{"compound": "MoRu4", "space_group": "P-6m2", "method": "PBEsol", "cell volume per atom [Å3/atom]": 13.7}